Computed values

DFT-PBEsol gives BeHg$_6$S$_2$Se$_5$ (space group R3m, rhombohedral) a bulk modulus of 55 GPa.

DFT-PBEsol gives Zn$_2$Cd$_2$SeTe$_3$ (space group Cm, monoclinic) (on the lattice of Mg2Zn2SeTe3) a calculated smallest direct gap of 0.580 eV.

BEEF-vdW gives the La-Cu-In compound LaCuIn$_3$ (space group Fmm2, orthorhombic) an average volume per atom of 25 Å3/atom.

GW (G0W0 from r2SCAN) gives GaGeIO$_6$ (space group P312, trigonal) (on the lattice of GaPbIO6) a calculated electronic band gap of 3.5 eV.

DFT-PBEsol predicts that HfTi$_2$CN$_2$ (space group Imm2, orthorhombic) has a longitudinal wave speed c$_L$ in a polycrystal of 7.890 km s⁻¹, a polycrystalline transverse sound velocity of 4.721 km s⁻¹ and an elastic Debye temperature θ$_D$ of 714.9 K.

DFT-r2SCAN gives the iridium zinc germanide IrZn$_2$Ge (space group P6$_3$/mmc, hexagonal) a lattice parameter a of 4.155 Å, a cell length c of 8.249 Å, a ρ of 10.65 g/cm^3 and an average nearest-neighbor distance of 2.519 Å.

DFT-PBEsol predicts that AlGa$_2$InP$_2$N$_2$ (space group Pmm2, orthorhombic) has a calculated electronic band gap of 0.0 eV.

PET-MAD-S 1.6 (machine-learned potential) predicts that the scandium aluminum silicide ScAl$_2$Si$_2$ (space group P$\bar{3}$m1, trigonal) has a bulk modulus of 84 GPa.

DFT-r2SCAN gives Hf$_2$CN$_4$ (space group P$\bar{3}$m1, trigonal) a reciprocal of the direction-averaged inverse hole effective mass of 1.410 mₑ.

DFT-r2SCAN gives the rubidium platinum telluride Rb$_2$PtTe$_2$ (space group Immm, orthorhombic) a ρ of 5.824 g/cm^3, an average nearest-neighbor distance of 3.056 Å, a lattice parameter a of 4.018 Å, a lattice constant b of 8.181 Å, a cell length c of 10.78 Å and an average of the 2 shortest interatomic distances from the Te site of 2.660 Å.

DFT-HSE06 gives the La-Gd-Y-Bi compound La$_3$GdY$_4$Bi$_4$ (space group C2/m, monoclinic) an average volume per atom of 31 Å3/atom.

DFT-HSE06 predicts that the lithium magnesium platinum antimonide LiMgPtSb (space group F$\bar{4}$3m, cubic) has an average volume per atom of 17 Å3/atom.